We ran HSE06 on r²SCAN geometries on a Ga atom (bonded to 4 O; 3.81 Å from the defect) at an O vacancy holding two H (charge +2; as one H on metal and a hydroxyl; the missing O was bonded to 3 In and 1 Zn; nearest metals In at 2.0 Å, In at 2.3 Å, In at 2.4 Å, Zn at 2.4 Å and Zn at 3.0 Å) in amorphous form of InGaZnO4 (remark: such values missed their lab check; a learned potential made the glass) and found that its quadrupole interaction constant C_Q of the ⁷¹Ga nucleus is -14.2 MHz.
When a Ga atom (bonded to 5 O; 2.46 Å from the defect) at an O vacancy (charge +2; the missing O was bonded to 3 Ga; nearest metals Ga at 2.4 Å, Ga at 2.5 Å, Ga at 2.6 Å, Ga at 3.5 Å and Ga at 3.5 Å) in amorphous Ga2O3 is calculated with r²SCAN (remark: such values missed their lab check; a learned potential made the glass; includes a lasting rearrangement of the glass), the quadrupole interaction constant C_Q of the ⁷¹Ga nucleus is 22.8 MHz and the EFG asymmetry parameter η is 0.75.
When a Ga atom (bonded to 4 O; 3.47 Å from the defect) at interstitial H (charge +1; as a hydroxyl; nearest metals In at 2.7 Å, In at 2.7 Å, In at 2.8 Å, In at 3.2 Å and Ga at 3.4 Å) in amorphous indium gallium zinc oxide with an atomic ratio of In:Ga:Zn = 2:1:1 is calculated with LAK on r²SCAN geometries (remark: such values missed their lab check; a learned potential made the glass), the quadrupole interaction constant C_Q of the ⁷¹Ga nucleus is 19.9 MHz.
We ran r²SCAN on a Ga atom (bonded to 4 O; 2.49 Å from the defect) at interstitial H (charge -1; as H on metal; nearest metals In at 1.7 Å, Ga at 2.5 Å, Ga at 2.6 Å, Zn at 3.2 Å and Ga at 3.3 Å) in amorphous indium gallium zinc oxide with an atomic ratio of In:Ga:Zn = 2:2:1 (remark: such values missed their lab check; a learned potential made the glass; usually not the lowest form at this charge; includes a lasting rearrangement of the glass) and found that its quadrupole interaction constant C_Q of the ⁷¹Ga nucleus is 16.5 MHz and its EFG asymmetry parameter η is 0.64.
We ran HSE06 on r²SCAN geometries on a Ga atom (bonded to 4 O; 3.93 Å from the defect) at an O vacancy (charge 0; the missing O was bonded to 1 In, 1 Ga and 1 Zn; nearest metals Zn at 1.7 Å, In at 2.0 Å, Ga at 2.6 Å, Zn at 3.2 Å and Ga at 3.6 Å) in amorphous indium gallium zinc oxide with an atomic ratio of In:Ga:Zn = 1:3:2 (remark: such values missed their lab check; a learned potential made the glass) and found that its quadrupole interaction constant C_Q of the ⁷¹Ga nucleus is 10.2 MHz.
We ran r²SCAN on a Ga atom (bonded to 4 O; to 5 O without the defect; 3.00 Å from the defect) at interstitial H (charge -1; as H on metal; nearest metals Ga at 1.6 Å, Ga at 2.5 Å, Ga at 2.8 Å, Ga at 3.0 Å and Ga at 3.3 Å) in amorphous gallium-zinc oxide (5:1 Ga:Zn) (remark: such values missed their lab check; a learned potential made the glass; usually not the lowest form at this charge) and found that its quadrupole interaction constant C_Q of the ⁷¹Ga nucleus is 17.9 MHz and its EFG asymmetry parameter η is 0.82.
When a Ga atom (bonded to 5 O; 3.35 Å from the defect) at an O vacancy holding two H (charge +2; as one H on metal and a hydroxyl; the missing O was bonded to 2 In and 2 Ga; nearest metals Ga at 1.8 Å, Ga at 2.2 Å, In at 2.4 Å, In at 2.5 Å and Zn at 3.5 Å) in amorphous In-Ga-Zn oxide (In:Ga:Zn = 4:2:3) is calculated with LAK on r²SCAN geometries (remark: such values missed their lab check; a learned potential made the glass), the quadrupole interaction constant C_Q of the ⁷¹Ga nucleus is -17.5 MHz.